Q: What does r2SCAN give for Al1 Ni1 Pt1 Rh1 in I-4m2?
A: The Ni 3d partial density of states at the Fermi level per eV per Ni atom is 1.04, the Rh 4d partial density of states at the Fermi level per eV per Rh atom is 0.63, the Pt 5d partial density of states at the Fermi level per eV per Pt atom is 0.30 and the Al 3p partial density of states at the Fermi level per eV per Al atom is 0.17.